| Crystal | Case | Theory | Remark | Thermochemical threshold energy at 0 K [eV] |
|---|---|---|---|---|
| the gas-phase ion-pair formation e⁻ + AlMe2(OSiMe3) → AlMe2⁺ + OSiMe3⁻ + e⁻ | - | B2GP-PLYP-D3(BJ)//ωB97X-D3(BJ) | not checked against measurements | 9.08 |
| gas-phase dissociative electron attachment e⁻ + In(tBu)3 → In(tBu)2 + tBu⁻ | - | ωB97M-V//ωB97X-D3(BJ) | not checked against measurements | 2.25 |
| F atom elimination from SnH3F upon gas-phase electron capture to leave the SnH3⁻ anion | - | B2GP-PLYP-D3(BJ)//ωB97X-D3(BJ) | not checked against measurements | 3.18 |
| the gas-phase ion-pair formation e⁻ + Mg(CF3)Cl → MgCl⁺ + CF3⁻ + e⁻ | - | PBE0-D3(BJ)//ωB97X-D3(BJ) | not checked against measurements | 8.87 |
| the gas-phase dissociative ionization e⁻ + BHCl → BCl + H⁺ + 2 e⁻ | - | B2GP-PLYP-D3(BJ)//ωB97X-D3(BJ) | not checked against measurements | 16.34 |
| the gas-phase ion-pair formation e⁻ + BMe2(SiCl3) → BMe2⁺ + SiCl3⁻ + e⁻ | - | B2GP-PLYP-D3(BJ)//ωB97X-D3(BJ) | not checked against measurements | 6.93 |
| gas-phase dissociative attachment of an electron to [AlF3]2 (ionic fragment: AlF3⁻, neutral fragment: AlF3) | - | CCSD(T)//ωB97X-D3(BJ) | not checked against measurements | 1.21 |
| the gas-phase dissociative ionization e⁻ + Ru(EtCp)(CO) → Ru(EtCp) + CO⁺ + 2 e⁻ | - | PBE0-D3(BJ)//ωB97X-D3(BJ) | not checked against measurements | 16.54 |
| electron-induced cleavage of a free Ge(OH)2 molecule into neutral Ge(OH), the OH⁺ fragment ion and 2 outgoing electrons | - | PBE0-D3(BJ)//ωB97X-D3(BJ) | not checked against measurements | 17.36 |
| the gas-phase dissociative electron attachment e⁻ + CF3NF2 → NF2CF2⁻ (rearranged) + F | parent molecule: pentafluoromethylamine | CCSD(T)//ωB97X-D3(BJ) | not checked against measurements | 0.04 |
| gas-phase dissociative ionization e⁻ + Cr(acac)3 → Cr(acac)2⁺ + acac + 2 e⁻ | acac: acetylacetonato | r2SCAN-D4//ωB97X-D3(BJ) | not checked against measurements | 9.77 |
| dissociative (e,2e) reaction of gas-phase TaCl2I leading to neutral TaCl2 and the I⁺ ion | - | PBE0-D3(BJ)//ωB97X-D3(BJ) | not checked against measurements; includes a large, rough spin-orbit shift; a ground state's spin is unsure | 13.70 |
| gas-phase dissociative ionization e⁻ + HfCpBr → HfCp⁺ + Br + 2 e⁻ | - | CCSD(T)//ωB97X-D3(BJ) | not checked against measurements; a ground state's spin is unsure | 10.81 |
| gas-phase dissociative ionization e⁻ + Mo(NtBu)H2 → MoH2 + NtBu⁺ (rearranged) + 2 e⁻ | - | B2GP-PLYP-D3(BJ)//ωB97X-D3(BJ) | not checked against measurements | 10.80 |
| the gas-phase dissociative ionization e⁻ + Ta(NtBu)(NMe2)3 → Ta(NtBu)(NMe2)2⁺ + NMe2 + 2 e⁻ | - | ωB97M-V//ωB97X-D3(BJ) | not checked against measurements | 9.94 |
| gas-phase ion-pair formation e⁻ + RuCp(allyl) → Ru(allyl)⁺ + Cp⁻ + e⁻ | - | B2GP-PLYP-D3(BJ)//ωB97X-D3(BJ) | not checked against measurements | 9.45 |
| the gas-phase ion-pair formation e⁻ + GaMeBr2 → GaBr2⁻ + CH3⁺ + e⁻ | - | ωB97M-V//ωB97X-D3(BJ) | not checked against measurements | 9.68 |
| the gas-phase ion-pair formation e⁻ + C4F10 → n-C4F9⁺ + F⁻ + e⁻ | parent molecule: decafluorobutane | PBE0-D3(BJ)//ωB97X-D3(BJ) | not checked against measurements | 10.88 |
| electron-induced cleavage of a free Re(OH)4 molecule into neutral Re(OH)3, the OH⁺ fragment ion and 2 outgoing electrons | - | ωB97M-V//ωB97X-D3(BJ) | not checked against measurements | 16.35 |
| gas-phase ion-pair formation e⁻ + SiH(OEt) → Si(OEt)⁺ + H⁻ + e⁻ | - | ωB97M-V//ωB97X-D3(BJ) | not checked against measurements | 8.37 |
| gas-phase dissociative electron attachment e⁻ + CoMe(CO)3 → CoMe(CO)2⁻ + CO | - | ωB97M-V//ωB97X-D3(BJ) | not checked against measurements; the double hybrid and the other functionals disagree; a ground state's spin is unsure; spin-contaminated | -0.31 |
| gas-phase dissociative electron attachment e⁻ + MoO2EtCl → Mo(O)EtCl⁻ (rearranged) + O | - | r2SCAN-D4//ωB97X-D3(BJ) | not checked against measurements | 4.31 |
| the gas-phase dissociative ionization e⁻ + AlMe2(SMe) → AlMe2 + SMe⁺ + 2 e⁻ | - | ωB97M-V//ωB97X-D3(BJ) | not checked against measurements | 13.20 |
| NH2⁻ formation from SnCl2(NH2) by gas-phase DEA with loss of neutral SnCl2 | - | PBE0-D3(BJ)//ωB97X-D3(BJ) | not checked against measurements | 0.74 |
| gas-phase ion-pair formation e⁻ + SiH3(Me-amd) → SiH2(Me-amd)⁺ + H⁻ + e⁻ | Me-amd: N,N'-dimethylacetamidinato | ωB97M-V//ωB97X-D3(BJ) | not checked against measurements | 7.42 |
| reaction C2F3Br(g) + e⁻ → C2F3(g) + Br⁻(g) | parent molecule: bromotrifluoroethylene | B2GP-PLYP-D3(BJ)//ωB97X-D3(BJ) | not checked against measurements | 0.22 |
| gas-phase electron-impact dissociative ionization e + LaFCl2 → LaCl2⁺ + F + 2e | - | B2GP-PLYP-D3(BJ)//ωB97X-D3(BJ) | not checked against measurements | 12.62 |
| the gas-phase dissociative electron attachment e⁻ + WHCl5 → WHCl4 + Cl⁻ | - | r2SCAN-D4//ωB97X-D3(BJ) | not checked against measurements | -1.14 |
| gas-phase dissociative ionization e⁻ + ZnCl2(NHMe2) → ZnCl2 + HNMe2⁺ + 2 e⁻ | - | r2SCAN-D4//ωB97X-D3(BJ) | not checked against measurements | 9.03 |
| gas-phase dissociative ionization e⁻ + TeHPh → TePh + H⁺ + 2 e⁻ | - | PBE0-D3(BJ)//ωB97X-D3(BJ) | not checked against measurements | 16.18 |
| gas-phase ion-pair formation e⁻ + SiMe3(OEt) → SiMe3⁺ + OEt⁻ + e⁻ | - | CCSD(T)//ωB97X-D3(BJ) | not checked against measurements | 9.71 |
| dissociative (e,2e) reaction of gas-phase TeOCl2 leading to neutral TeCl2 and the O⁺ ion | - | PBE0-D3(BJ)//ωB97X-D3(BJ) | not checked against measurements | 17.45 |